Computed values

Rb2KIn3Sb2 [R-3m] by GGA-PBEsol -> density of electronic states g(E) within roughly 0.2 eV on either side of the Fermi level 0.768 states/eV per atom